When Na substituting for Sr (9-fold site) in Sr2BN2F (Pnma) (1 in 16) is calculated with r2SCAN+D4 (remark: doubtful: the moment doesn't fit the electron count, so bands are partly filled on this k-mesh), the total spin magnetic moment of the cell is 0.667 Bohr magnetons and the maximum site-projected spin moment is 0.078 Bohr magnetons.
When a (001)-oriented slab of Ca₂PtAs₂ (roughly 10 angstroms thick, using the ordered phase's crystallographic axes) is calculated with DFT-LDA, the WF is 4.46 eV.
We ran HSE on LaZnPO(101) (#129) (d_slab = 3.6 Å) and found that its conduction band minimum below the vacuum level is 1.67 eV.
When V₁₈CuNi₂P₃ (#143) is calculated with HSE, the average DOS within approximately ±0.4 eV of the Fermi level is 0.719 states/eV per atom.
We ran DFT-LDA on AgBS₂ (#4) (remark: doubtful: it includes the strain energy of another functional's geometry) and found that its heat of formation is -0.29 eV per atom.
We ran GGA-PBEsol on Mg₃PdAu₅Zn₃ (#44) and found that its heat of formation is -0.46 eV per atom.
When Ge_Sb in La₃SbO₃ (#12) (with 25% germanium) is calculated with HSE (remark: doubtful: a missing or small moment may come from starting with too little spin, or none), the calculated width of the largest electronic gap close to E_F is 0.686 eV, the total spin magnetic moment of the cell is 0.000 Bohr magnetons and the maximum site-projected spin moment is 0.000 Bohr magnetons.
When Pb_S in S (#154) (substituted fraction x = 1/54) is calculated with HSE (remark: doubtful: it relaxed to a cell whose proportions differ from the given one's by over 8%), the ΔE_sub is -0.26 eV.
We ran r2SCAN+rVV10 on ScVO₄(010) (#13) (d_slab = 15.6 Å) and found that its E_vac − E_VBM is 7.93 eV.
When Ti₂MoWCo₆Pt₆ (#121) is calculated with r²SCAN, the average DOS within approximately ±0.4 eV of the Fermi level is 0.668 states/eV per atom, the spin polarisation near the Fermi level is -28.46 % and the maximum site-projected spin moment is 1.825 Bohr magnetons.
When Sr₂IrAuIn₄(010) (#38) (d_slab = 4.5 Å) is calculated with DFT-LDA (remark: doubtful: it includes the strain energy of another functional's geometry), the surface formation energy is 1.12 J/m².
We ran PBEsol+SOC on Cd_Zr in ferroelectric orthorhombic ZrO₂ (with 25% cadmium) and found that its total spin magnetic moment of the cell is 1.999 Bohr magnetons, its maximum site-projected spin moment is 0.446 Bohr magnetons and its largest magnitude of the atomic orbital moment μ_L is 0.007 Bohr magnetons.